Computed values

Task: estimate the optB88-vdW on rev-vdW-DF2 geometries result for an ordered monolayer of the alkyne C20H38 (Si-H* + R-C≡CH → Si-CH=CHR*, R = octadecyl) on Si(111) surface whose outermost atoms are each bonded to one terminal H (5.21 molecules per square nanometre, with 2 in the computational cell) (remark: this kind of calculation missed its lab check; such changes were mostly too negative).
Answer: change in work function on coating (the step in the vacuum level, with no band bending) -1.14 eV